Computed values

1. MoF6 + GeH4 → MoHF5 + GeH3F (gas-phase ligand exchange): transition-state theory with Eckart tunneling on PBE0-D3(BJ)//ωB97X-D3(BJ) (remark: not checked against measurements) log10(k_∞/cm³ molecule⁻¹ s⁻¹) at 100 °C -29.0, log10(k_∞/cm³ molecule⁻¹ s⁻¹) at 200 °C -25.6, log10(k_∞/cm³ molecule⁻¹ s⁻¹) at 300 °C -23.3, log10(k_∞/cm³ molecule⁻¹ s⁻¹) at 400 °C -21.7